Within r²SCAN+rVV10, the (101) surface of Rb2TiBr4F2 (I4/mmm) (atoms: as cut) is found to have a semilocal ionisation energy of 6.11 eV and a semilocal electron affinity of 4.33 eV.
A neutral Ga vacancy (V(Ga)) in intermetallic BaPd6Ga4 (P-6m2) was studied in r²SCAN, where its change of the net moment by a vacancy equals 0.00 μB.
Zr4HO (I41md) was studied in r²SCAN, where its shear modulus equals 58 GPa and its Young's modulus equals 150 GPa.
Within r²SCAN, a (010) slab of Ca3Zn2Ge3 (calcium zinc germanide) (Cmcm) is found to have a work function of 3.07 eV.
Within r²SCAN, BiMoO4 (bismuth molybdenum oxide) (P-1) is found to have an energy of formation of -1.76 eV/atom.
Within r²SCAN+rVV10, ReO2F3 (Cmce) is found to have an energy of formation of -2.15 eV/atom.
Within G0W0 with the Bethe-Salpeter equation (from r²SCAN), BiInB2O6 (C2) (remark: estimated for the indirect exciton, with the direct one at 5.43 eV) is found to have a calculated optical gap by G0W0 and the Bethe-Salpeter equation of 5.05 eV.
Within r²SCAN, from the Fermi surface, intermetallic Ba2Ag5Al5 (Amm2) is found to have a mean plasma frequency of 2.71 eV.
Ag24Mg7SnF48 (silver magnesium tin fluoride) (P-1) was studied in r²SCAN, where its energy of formation equals -1.98 eV/atom.
CdZn3Se4 (P-43m) was studied in r²SCAN+rVV10, where its elongation of the equilibrium shape equals 1, its flatness of the equilibrium shape equals 1, its share of the equilibrium shape on its main form of face equals 95.8 %, its mean surface energy of the equilibrium shape equals 0.52 J/m², its formation energy of a 5 nm particle equals -0.686 eV per atom and its sphericity of the equilibrium shape equals 0.92.
Within HSE06, SnSiO4 (I-4) is found to have a volume of 18.4 Å³/atom.
intermetallic La4Pb3 (I-43d) was studied in r²SCAN+rVV10, where its shear modulus equals 28 GPa and its Young's modulus equals 71 GPa.
Within r²SCAN, Ag in dilute solid solution in Ti3SiN (Cmcm) is found to have a heat of solution of Ag of 0.61 eV, a heat of solution of Ag at saturation of 0.64 eV and a change of volume by one atom of Ag of 6.2 Å³.
Within r²SCAN, TaCo2B2 (tantalum cobalt boride) (C2/m) is found to have a volume of 9.7 Å³/atom.
Within r²SCAN, Lu2Ir3Si (lutetium iridium silicide) (R-3m) is found to have a shear modulus of 88 GPa and a Young's modulus of 229 GPa.
rock-salt BiTm was studied in r²SCAN, where its density equals 10.39 g/cm³, its energy above competing phases equals -318 meV/atom and its states at Fermi level equals 0.11 per eV per atom.
KInMo6S6 (potassium indium molybdenum sulfide) (P-6) was studied in r²SCAN, where its volume equals 21.1 Å³/atom.
Hf4CuN2 (Cmcm) was studied in r²SCAN, where its energy of formation equals -1.23 eV/atom.
Within HSE06, MgHfN2 (magnesium hafnium nitride) (I41/amd) is found to have a complexity factor of the electrons in HSE06 of 1.5, an electron mass in HSE06, in the lightest direction of 0.20 mₑ, an electron mass in HSE06, in the heaviest direction of 1.28 mₑ, a least vertical distance from the electrons' band to the next, near its edge, in HSE06 of 2.26 eV, an assured complexity factor of the electrons in HSE06 of 1.5 and an assured density-of-states mass of the electrons in HSE06 of 0.36 mₑ.
Within r²SCAN, RhHf15C8N8 (P1) is found to have a net moment of 0.00 μB/atom.
Within r²SCAN, Y5Ge2O12 (C2/m) is found to have a net moment of 0.05 μB/atom.
Within r²SCAN+rVV10, CdSe2O5 (C2/c) is found to have a density of 4.96 g/cm³, an energy above competing phases of -2 meV/atom and a cohesive energy of 3.64 eV/atom.
Hf8Ti15OsO48 (hafnium titanium osmium oxide) (P1) was studied in HSE06, where its calculated band gap equals 1.99 eV.
Cu8CoAl15O32 (copper cobalt aluminum oxide) (C2/m) was studied in r²SCAN+U, where its energy of formation equals -2.52 eV/atom.
Within r²SCAN, Zr6Sb2N(110) (C2/m) is found to have a surface energy of 1.66 J/m2.
BiGa7P8Se32 (I222) was studied in optB86b-vdW, where its net moment equals 0.00 μB/atom.
YBi3O6 (yttrium bismuth oxide) (R-3) (temperature: 300) was studied in PET-MAD, anharmonic (SCPH), on a structure that the potential relaxed and DFT didn't, where its lowest static frequency in the superlattice at 300 K by SCPH in a learned potential equals -55 cm⁻¹, its static frequency of the softest mode that doubles the cell at 300 K by SCPH in a learned potential equals -55 cm⁻¹, its static frequency of the lowest optical mode at Γ, if it's polar, at 300 K by SCPH in a learned potential equals 43 cm⁻¹, its anharmonicity σ, with zero-point motion, at 300 K by SCPH in a learned potential equals 0.35 and its anharmonicity σ, without zero-point motion, at 300 K by SCPH in a learned potential equals 0.35.
Al3AgP2Te2 (P-4m2) was studied in HSE06, where its calculated band gap equals 1.22 eV.
Ag3SbO4(210) (P-43n) was studied in r²SCAN, where its surface energy equals 0.50 J/m2.
The (110) surface of AgCd2AlS4 (Pmn21) was studied in r²SCAN+rVV10, where its surface energy equals 0.48 J/m2.
GeRu3O8 (Immm) was studied in r²SCAN, where its energy of formation equals -1.32 eV/atom.
Within GGA-PBEsol, Sc5Pd2Ga5 (Immm) is found to have an energy of formation of -0.74 eV/atom.